First-principles data

r2SCAN+rVV10 gives Pm-3m Rb3AuO (110)/P6_3mc GaN (11-20) an interfacial work of separation of 0.355 J m-2, a minimum interfacial distance of 3.05 Å and an interface dipole potential step ΔV of -2.06 eV.

HSE06 with r2SCAN's spin-orbit shift gives 1L-CaFI/1L-arsenene a computed band gap E_g of arsenene of 2.12 eV and a computed band gap E_g of CaFI of 5.25 eV.

r2SCAN+rVV10 with HSE06 band edges predicts that Pmmn Cu3Al (100) on I4_1/a BaAu2O4 (110) (remark: this method failed a lab check: a barrier's change between two metals on one substrate) has a Φ_Bn of 1.01 eV and a Φ_Bp of 1.99 eV.

r2SCAN+rVV10 gives Pnnm PtO2 (010)/P6_3/mmc MoTe2 (0001) an interfacial work of separation of 0.511 J m-2, a minimum interfacial distance of 3.00 Å and an interface dipole potential step ΔV of 2.40 eV.

r2SCAN+rVV10 gives Pnma SrIn2O4 (100)/P6_3/mmc InGaO3 (0001) an interfacial work of separation of 2.23 J m-2, a minimum interfacial distance of 1.82 Å and an interface dipole potential step ΔV of -2.92 eV.

r2SCAN+rVV10 with HSE06 band edges predicts that Fm-3m ZrO2 (111)/P6_3/mmc K3Bi (0001) has a barrier height for holes going from ZrO2 to K3Bi of -4.73 eV and a barrier height for electrons going from K3Bi to ZrO2 of 0.0932 eV.

r2SCAN+rVV10 gives Fm-3m Rh(111) on R-3m CsICl2(01-12), fit 2 a minimum interfacial distance of 2.34 Å and an interface dipole potential step ΔV of -0.387 eV.

r2SCAN+rVV10 predicts that Fm-3m Au(111) on P63/m Sr3GaN3(0001) (remark: this method failed a lab check: work of separation) has an interfacial work of separation of 1.32 J m-2.

r2SCAN+rVV10 with HSE06 band edges gives P-4m2 Ga2AsP (100) [zincblende (110)]/P2_1/c Sr2B2O5 (100), fit 3 a barrier height for holes going from Ga2AsP to Sr2B2O5 of 1.89 eV and a barrier height for electrons going from Sr2B2O5 to Ga2AsP of -2.52 eV.

r2SCAN+rVV10 predicts that P6/mmm YbSi2 (10-11)/Pnma Sb2S3 (100) has a minimum interfacial distance of 2.86 Å and an interface dipole potential step ΔV of -0.0552 eV.

r2SCAN+rVV10 with HSE06 band edges predicts that Fd-3m Ca2Ta2O7 (100)/I4_1/amd TiO2 (112), fit 2 has a barrier height for holes going from Ca2Ta2O7 to TiO2 of 1.98 eV and a barrier height for electrons going from TiO2 to Ca2Ta2O7 of 2.10 eV.

r2SCAN+rVV10 predicts that I-42d CuInS2(110) on F-43m AlAs(110) has an interfacial work of separation of 1.64 J m-2, a minimum interfacial distance of 2.30 Å and an interface dipole potential step ΔV of -0.0136 eV.

r2SCAN+rVV10 with HSE06 band edges predicts that I-42d ZnSnP2(110) on P4mm BaTiO3(110) has a barrier height for holes going from ZnSnP2 to BaTiO3 of 3.10 eV and a barrier height for electrons going from BaTiO3 to ZnSnP2 of 1.53 eV.

r2SCAN+rVV10 with HSE06 band edges gives a Pd (111) contact to 1L GaS (remark: this method failed a lab check: a barrier's change between two contacts, against spectra) a Φ_Bn of 1.15 eV and a Φ_Bp of 2.13 eV.

r2SCAN+rVV10 gives F-43m LiAlGe (110)/I-42d CuGaSe2 (101) an interfacial work of separation of 1.07 J m-2, a minimum interfacial distance of 2.32 Å and an interface dipole potential step ΔV of -0.359 eV.

r2SCAN+rVV10 with HSE06 band edges gives P-1 HfZrO4 (101) [baddeleyite (-101)]/Pbcm CaNb2O4 (011) a barrier height for holes going from HfZrO4 to CaNb2O4 of -3.90 eV and a barrier height for electrons going from CaNb2O4 to HfZrO4 of -0.621 eV.

dielectric-dependent PBE0 predicts that amorphous Hf2Ta2O9 on 4H-SiC (remark: a learned potential made the glass) has a computed band-gap energy of the gate insulator of 5.88 eV.

r2SCAN+rVV10 predicts that P63/mcm Zr5Si3(10-11) on Pnma SnS(100) (remark: this method failed a lab check: work of separation) has an interfacial work of separation of 2.11 J m-2.

r2SCAN+rVV10 with HSE06 band edges predicts that Fm-3m Pd (110) on I4_1/amd LuVO4 (100) (remark: this method failed a lab check: a barrier's change between two metals on one substrate) has a Φ_Bn of 0.606 eV and a Φ_Bp of 3.82 eV.

r2SCAN+rVV10 predicts that Pm-3m Pd3Sn(110) on P-43m Cu3NbS4(110), fit 2 has a minimum interfacial distance of 2.32 Å and an interface dipole potential step ΔV of -1.04 eV.

r2SCAN with HSE06 band edges gives NbB2 on InGaAs2(001) (remark: this method failed a lab check: a barrier's change between two contacts on one III–V crystal; this method failed a lab check: a barrier's change between two nitrides or other such compounds on Si or Ge) a Φ_Bn of 0.0110 eV and a Φ_Bp of 0.508 eV.

r2SCAN+rVV10 gives C2/c ZrMo2O8 (001)/F-43m InSb (110) an interfacial work of separation of 0.432 J m-2, a minimum interfacial distance of 2.21 Å and an interface dipole potential step ΔV of 0.665 eV.

r2SCAN+rVV10 predicts that monolayer PdSe2 on Sn(100) has an unrelaxed work of separation W_sep of 0.586 J m-2, an interlayer spacing at the contact of 2.83 Å, a contact work function of 4.24 eV and a change in vacuum level upon adsorption of the 2D material of 0.302 eV.

r2SCAN+rVV10 gives P-4m2 InGaP2 (100) [zincblende (110)]/P4mm BaTiO3 (100), fit 4 an interfacial work of separation of 0.845 J m-2, a minimum interfacial distance of 2.26 Å and an interface dipole potential step ΔV of 0.289 eV.

r2SCAN+rVV10 predicts that P4_2/mnm MoO2 (100)/P6_3/mmc Ru (0001), fit 2 has an interfacial work of separation of 2.56 J m-2, a minimum interfacial distance of 2.05 Å and a work function of MoO2 minus that of Ru of 1.10 eV.

r2SCAN+rVV10 with HSE06 band edges gives R-3m BaGeF6 (11-20)/P6_3/mmc SrCuAs (0001) a barrier height for holes going from BaGeF6 to SrCuAs of -7.80 eV and a barrier height for electrons going from SrCuAs to BaGeF6 of 0.232 eV.

r2SCAN+rVV10 gives Immm LiC (011)/Pnma Sb2Se3 (101), fit 2 an interfacial work of separation of 0.229 J m-2, a minimum interfacial distance of 2.64 Å and an interface dipole potential step ΔV of -0.539 eV.

r2SCAN+rVV10 gives Sb(0001) on W-ended WC(0001) (tungsten carbide structure) an interfacial work of separation of 1.70 J m-2, a work of adhesion W_ad (at most 2γ_metal) of 0.601 J m-2, a Young's contact angle of 0 degrees and a metal–substrate distance of 2.42 Å.

r2SCAN+rVV10 predicts that P6/mmm TiB2 (0001)/I4/mmm Ba4As2O (001), fit 3 (remark: this method failed a lab check: work of separation) has an interfacial work of separation of 1.65 J m-2.

HSE06 with r2SCAN's spin-orbit shift predicts that ZrNBr on SnS2 has a computed band gap E_g of SnS2 of 2.46 eV and a computed band gap E_g of ZrNBr of 2.58 eV.

r2SCAN+rVV10 predicts that P63/mmc Cr2AlC(0001) on Fm-3m Ag(111) has an interfacial work of separation of 3.43 J m-2, a minimum interfacial distance of 2.82 Å and a work function of Cr2AlC minus that of Ag of 0.184 eV.

r2SCAN+rVV10 with HSE06 band edges gives Pnma GdAlO3 (001)/C2/c Ta2O5 (100) (remark: 4f levels left out) a barrier height for holes going from GdAlO3 to Ta2O5 of 0.516 eV and a barrier height for electrons going from Ta2O5 to GdAlO3 of 2.67 eV.